Calculations on YSc₂InN₄ (I4̄m2) with WC yield a conduction-band effective mass of 0.28 m₀.
With GGA-PBE, we obtain for C15 Au₂Na (-0.75% uniaxial strain along [110]) a density of states within about 0.2 eV of the Fermi energy of 0.245 states/eV per atom, an energy difference ΔE with respect to the unstrained lattice of 0.350 meV atom⁻¹ and a σ (uniaxial, tension positive) of -0.655 GPa.